First-principles data

1. monoclinic ZrO₂ in P2₁/c, S dopant on an O site (S_O), charge +1, spin 1/2, on the O site with 3 Zr at a mean 2.09 Å, about C1 symmetry, nucleus: S with 2 O at 2.34 to 2.60 Å and 4 Zr at 2.45 to 2.94 Å, part of the defect and with the most spin: PBEsol on HSE06 geometries (remark: this charge is never the stable one) ³³S NQCC -28.6 MHz, integrated spin magnetization in the atom's Voronoi volume 0.492 electrons
2. clean Mo(110) surface after addition of 7.2 Cl/nm², recoil ejection of MoCl from the surface, kick along the outward normal to the group MoCl as a whole with ligands that it shared with its neighbours, which has 10 Mo-Mo, 1 Mo-Cl and 2 Cl-Mo bonds to the surface and whose Mo lies 1.90 Å below the highest atom, 0.84 nm² cell at 0 K, one trajectory after a recoil of 10.42 eV: r2SCAN molecular dynamics outward z-displacement of MoCl at time 14.59 fs 0.56 Å, outward z-displacement of MoCl at time 30 fs 1.08 Å, outward z-displacement of MoCl at time 44.56 fs 1.50 Å, outward z-displacement of MoCl at time 67.12 fs 2.07 Å, outward z-displacement of MoCl at time 88.94 fs 2.55 Å, outward z-displacement of MoCl at time 115.12 fs 3.03 Å
3. β-Ga₂O₃, Be dopant on a Ga site next to a Ti dopant on a Ga site (Be_Ga–Ti_Ga), charge 0, on the Ga site with 4 O at 1.84 to 1.87 Å and the Ga site with 6 O at 1.94 to 2.08 Å, atom: Be with 4 O at 1.61 to 1.87 Å, part of the defect: HSE06 ΔSCF on r2SCAN geometries (remark: such values missed their lab check, which had only other elements) Be 1s core-level shift with respect to Be_Ga in the -1 charge state 0.61 eV
4. Al₂Ca in Fd3̄m, Al self-interstitial (Alᵢ), in an open site, not as a dumbbell, lowest such form found: PBEsol + dilute-defect thermodynamics with r2SCAN vibrations (remark: not checked against measurements) base-10 logarithm of the equilibrium number of defects per lattice site at 400 °C in the stoichiometric compound -18.0, base-10 logarithm of the equilibrium number of defects per lattice site at 400 °C in off-stoichiometric material with 0.2 at.% excess aluminum -15.9, base-10 logarithm of the equilibrium number of defects per lattice site at 400 °C in off-stoichiometric material with 0.2 at.% excess calcium -20.4
5. a-GaZnO (Ga:Zn = 2:1), O atom (bonded to 1 Ga and 3 Zn; 3.27 Å from the defect) at interstitial H (charge +1; as a hydroxyl; nearest metals Ga at 2.4 Å, Zn at 2.4 Å, Ga at 2.6 Å, Ga at 3.1 Å and Ga at 3.3 Å): LAK on r2SCAN geometries (remark: such values missed their lab check; a learned potential made the glass) ¹⁷O QCC (C_Q) -3.23 MHz
6. bare C54-phase TiSi₂(001), surface Ti atom (bonded to 8 Si, and to O of the adsorbate; 0.1 Å above the adsorbate-free surface's top heavy atom; one of 2 alike) beside intact adsorbed Si(OEt)4, coverage 0.64 per nm²: r2SCAN on r2SCAN+rVV10 geometries (remark: the thin slab distorts; the surface is metastable, as it has a lower form) ground-state q_Bader(Ti) 1.40 e, Bader charge on Ti in the core-hole state, including the charge of the hole 0.99 e
7. single Ni impurity in OSG (SiCOH) with a CH3/Si ratio of 1, charge 0, mean over cells: DD-PBE0 on r2SCAN geometries (remark: not checked against measurements; the glass is a bond-switching model; an electronic state is unsure) E_m (10 Å, from lowest-energy site) 1.35 eV
8. GaN, Zn dopant on a Ga site next to a Zn dopant on a Ga site (Zn_Ga–Zn_Ga), charge 0, spin 1, about Cs symmetry, nucleus: Zn with 4 N at 1.99 to 2.06 Å, part of the defect, 2.06 Å from the atom with the most spin, mean of 2 alike: hybrid DFT (HSE06) (remark: probably depends on the cell's size; the isotropic part lacks core polarization) smallest-magnitude principal value of the ⁶⁷Zn hyperfine tensor -22.5 MHz, intermediate-magnitude principal value of the ⁶⁷Zn hyperfine tensor -29.1 MHz, ⁶⁷Zn principal hyperfine coupling constant (largest in magnitude) -33.1 MHz
9. Ni(CO)4 adsorbed on Al/Ni-terminated NiAl(110): r2SCAN+rVV10//rev-vdW-DF2 (remark: the same calculation in rev-vdW-DF2 missed its lab check on binding energies) harmonic ΔG_ads at 200 °C, 10 Pa -0.81 eV, harmonic ΔG_ads at 300 °C, 10 Pa -0.54 eV, harmonic ΔG_ads at 400 °C, 10 Pa -0.28 eV
10. IrSi in Pnma, P migration by the interstitial mechanism, at rest P takes a site of Si and pushes that atom out, at the highest saddle for diffusion within the (001) plane, P next to 1 Si and 4 Ir, host Si displaced off the lattice sites: DFT (r2SCAN) P Bader charge -0.27 e, P Bader volume 13.7 Å^3
11. Ru in P6₃/mmc, randomly distributed substitutional W on Ru sites, 12.0 per 100 lattice sites: DFT (PBEsol) d_min(W–W) 2.67 Å, smallest separation between any tungsten atom and its nearest ruthenium neighbour 2.57 Å, d_min(Ru–Ru) 2.59 Å
12. amorphous indium gallium zinc oxide with an atomic ratio of In:Ga:Zn = 2:1:3, O atom (bonded to 1 In and 3 Zn at 1.92 to 2.13 Å), defect-free, quenched sample 3: HSE06 on r2SCAN geometries (remark: such values missed their lab check; a learned potential made the glass) ¹⁷O QCC (C_Q) -1.79 MHz
13. TS geometry for migration of atomic nitrogen into the ScSi(010) surface terminated by Sc, axes c < a < b, the most weakly bound atom of an adsorbed layer of 5.2 N atoms/nm² (3 per cell), with the others left on the surface, between its most stable site up to 2.15 Å deep and that 2.15 to 4.3 Å deep: rev-vdW-DF2 lower of the two N vibrational frequencies perpendicular to the path (host atoms fixed) 569 cm-1, vibrational wavenumber of N in the frozen host (upper of two modes normal to the path) 589 cm-1
14. interstitial O near the interface of amorphous Al2O3 on amorphous InGaZn4O7, 0.1 Å into the amorphous Al2O3 from interface 1, bonded to 2 O at charge +2, bonded to 2 Al + 3 Zn at charge -2: TASK (remark: one site in one model; one charge is only metastable; the glass itself may hold the carrier; not converged with the cell's size; its depth differs with its charge; the same calculation in HSE06 missed its lab check) ε(+1/0) − E_VBM, a-InGaZn₄O₇ -0.11 eV
15. reaction of H₃O⁺(aq) with the SiO₂ model cluster Si(OH)F₂-OSiH₃ that hydrolyzes the Si–O bond, 1 further explicit water, etchant at 1 mol/L, associative path: ωB97M-V/SMD//B3LYP-D4 (remark: this method missed its lab check; with so few waters the barrier may be far off) electronic part (gas phase) of the Gibbs activation barrier at 25 °C 2.9 kJ mol⁻¹, implicit solvation contribution to the free energy barrier at 25 °C 35.9 kJ mol⁻¹, ZPE contribution to ΔG‡ at 25 °C 14.7 kJ mol⁻¹, thermal correction to ΔH‡ at 25 °C (ZPE not included) -3.4 kJ mol⁻¹, activation entropy term −TΔS‡ at 25 °C 52.1 kJ mol⁻¹
16. a-InGaO (In:Ga = 3:1), O atom (bonded to 3 In; 3.36 Å from the defect) at an O vacancy (charge 0; the missing O was bonded to 3 In; nearest metals In at 1.6 Å, In at 2.2 Å, In at 2.6 Å, In at 2.8 Å and Ga at 3.0 Å): LAK on r2SCAN geometries (remark: such values missed their lab check; a learned potential made the glass) ¹⁷O QCC (C_Q) 4.16 MHz
17. BSG (Si₃₀B₈O₇₂, B:Si = 4:15), reaction Si-O + NH3 → Si-NH2 + H-O of one molecule with one Si-O bond, at one 1.62 Å bond picked for a low transition state, with the attacked Si bonded to 4 O, and the leaving O to 1 B and 1 Si at an angle of 126° to the bond: r2SCAN+rVV10 (remark: the glass is a bond-switching model; the highest of 2 saddles; rough, as the saddle's unstable mode wasn't resolved; a higher saddle may lie on the way) zero-point energy correction to the transition-state energy relative to the free gas and the empty glass 0.06 eV
18. Ti₃SiC₂ in P6₃/mmc, V_Si–H complex, H next to 3 Ti: PBEsol on rescaled r2SCAN geometries (remark: not checked against measurements) binding energy of interstitial hydrogen to the vacancy excluding ZPE (positive for attraction) 1.06 eV, H–vacancy binding energy (relative to interstitial H, positive for attraction, with r2SCAN ZPE correction) 0.98 eV
19. freestanding (111)-oriented HfO₂ thin film 6 cation layers thick, cut from the ferroelectric orthorhombic Pca2_1 phase, polar axis c, with 1 × (OH⁻ added on the positive face and H⁺ added on the negative face), doped with 2 N for O and 1 O vacancy per 45 Å² cell, dopants in the middle layers: r2SCAN+rVV10 (remark: not checked against measurements; the doped film is only metastable) nitrogen incorporation energy with uptake of NH₃ and release of H₂O 3.344 eV per N
20. bare Al(111), ordered monolayer of the amine C6H7N (R-NH2 → RNH2*, R = phenyl), 4.15 molecules per nm², 2 per cell: rev-vdW-DF2 (remark: this kind of calculation missed its lab check; such tilts were far too large; not every molecule is bonded to the surface) average cant angle of the tails, measured from the surface normal 49 deg
21. Os₂Al₃ in I4/mmm, freestanding 0.63-nm-diameter nanowire oriented along the [100] direction, 7 atoms per repeat, as Al4Os3, 300 K, current along the wire: DFT (r2SCAN) (remark: not checked against measurements; magnetic here, unlike the bulk, perhaps spuriously; functionals differ widely on its moments; another spin state competes) G_ball (ΔE_F = -0.2 eV) 4.70 G₀, G_ball (ΔE_F = -0.1 eV) 2.67 G₀, G_ball (ΔE_F = +0.1 eV) 2.16 G₀, G_ball (ΔE_F = +0.2 eV) 2.63 G₀
22. a-GaZnO (Ga:Zn = 1:5), O atom (bonded to 1 Ga and 3 Zn; 2.89 Å from the defect) at an O vacancy holding one H (charge +1; as H on metal; the missing O was bonded to 5 Zn; nearest metals Zn at 2.1 Å, Zn at 2.1 Å, Zn at 2.4 Å, Zn at 2.4 Å and Zn at 2.8 Å): HSE06 on r2SCAN geometries (remark: such values missed their lab check; a learned potential made the glass) ¹⁷O QCC (C_Q) -4.03 MHz
23. CoSi in P2₁3, He interstitial defect (Heᵢ), another low site, He next to 1 Co and 3 Si, 1.51 Å from the nearest ideal Co site: RPBE on rescaled r2SCAN geometries (remark: not checked against measurements) relative energy E_rel with respect to the site most favoured by r2SCAN (He with 2 Co and 1 Si neighbours, no zero-point correction) 0.07 eV
24. polar Pca2₁ phase of HfO₂ with 3.12 cat.% Sr and 6.25 cat.% Ta, stress-free, one quasi-random Hf29Ta2SrO64 cell: r2SCAN+rVV10 orientationally averaged static dielectric constant, clamped cell 21.8, clamped static relative permittivity along a (long axis) 19.5, ε_b at fixed strain (static) 24.0, ε_cc(0) at fixed strain, c being the polar axis 21.9
25. Mg3CdTe4 in P-43m, Nb on Mg's site, an ordered alloy: r2SCAN+rVV10 nearest-neighbor Nb-Te distance (charge state 0) 2.83 Å, Nb off-site displacement, q = 0 0.15 Å
26. pristine Co(0001), ordered monolayer of the thiol C11H22S (R-SH → RS* + ½ H2, R = undec-10-enyl), 5.44 molecules per nm², 2 per cell: rev-vdW-DF2 gauche defect count of the molecular tails 0 per cell, average number of bonds between adsorbate and surface, N_b 2.5 per molecule, average adsorbate–substrate bond length d(S–Co) 2.25 Å
27. amorphous In-Ga-Zn oxide (In:Ga:Zn = 2:3:1), O atom (bonded to 1 In and 2 Ga; 3.52 Å from the defect) at interstitial H (charge +1; as a hydroxyl; nearest metals Ga at 2.3 Å, Zn at 2.5 Å, In at 2.6 Å, Ga at 3.0 Å and In at 3.2 Å): LAK on r2SCAN geometries (remark: such values missed their lab check; a learned potential made the glass) ¹⁷O QCC (C_Q) 4.74 MHz
28. Si–Si bond scission in SiH(SiH₃)(OH)-SiH₃ (Si cluster model) by aqueous F⁻ in the presence of NH₄⁺, 3 further explicit waters, etchant at 1 mol/L, its parts already together, associative path: ωB97M-V/C-PCM//B3LYP-D4 (remark: this method missed its lab check) Gibbs energy of activation at 25 °C taken as the largest increase from the reactants or any preceding minimum 56.6 kJ mol⁻¹, base-10 logarithm of the per-bond Eyring rate in s⁻¹ at 25 °C and a pre-associated etchant concentration of 1 mol L⁻¹ 2.9
29. product-complex minimum on the gas-phase potential energy surface for the protolysis Pt(NH₂)₂F₄ + NH₃ → Pt(NH₂)₃F₃ + HF, singlet: PW6B95-D3(BJ)//ωB97X-D3(BJ) (remark: not checked against measurements; spin-contaminated; a species has a lower, rearranged form) H(298 K) − ΣH(free reactants, 298 K) -88.5 kJ mol⁻¹
30. interstitial O in amorphous In-Zn oxide (In:Zn = 2:1), at a site where it rests at charge 0 as a peroxide ion, with O bonded to In at 2.16 Å, In at 2.36 Å, In at 2.43 Å, In at 2.57 Å, and O bonded to In at 2.20 Å, In at 2.31 Å: hybrid DFT (HSE06) (remark: a learned potential made the glass; not checked against measurements, and a related check on crystals missed; one site in one model; includes a lasting rearrangement of the glass) (0/2-) transition level above the valence band 1.29 eV
31. gas-phase ion-pair formation e⁻ + SeH(NHtBu) → SeH⁻ + NHtBu⁺ (rearranged) + e⁻: PBE0-D3(BJ)//ωB97X-D3(BJ) (remark: not checked against measurements) thermodynamic energy threshold E_thr at 0 K 5.06 eV
32. oxidative attack of aqueous H₂O₂, together with NH₃, on the Ge–Si bond of the SiGe model cluster GeH(SiH₃)₂-SiH₃, 3 further explicit waters, etchant at 1 mol/L, its parts already together, an alternative to the lowest path found, multistep oxidation: ωB97M-V/SMD//B3LYP-D4 (remark: this method missed its lab check; ωB97M-V's barriers for Ge and SiGe are far above those from measured etch rates) Gibbs energy of activation at 25 °C taken as the largest increase from the reactants or any preceding minimum 79.8 kJ mol⁻¹